1. SiOCH model surface of methylated a-SiO2 (2.8 Si-CH3/nm², 1.4 OH/nm²), bis(cyclopentadienyl)cobalt adsorbed on a full inhibitor layer of acetic acid (bound by AcOH + OH* → C2H3O2* + H2O; 0.7 per nm²), 1.45 nm² periodic slab model: optB88-vdW//r2SCAN+rVV10 (remark: not checked against measurements; one patch of a glass that a learned potential made; the slab may have a lower form) non-dissociative adsorption energy (negative if bound) -0.75 eV